Mg7Hg7ZnMoSe8S8 (Pm)
functional: r²SCAN+rVV10
volume: 25.3 Å3/atom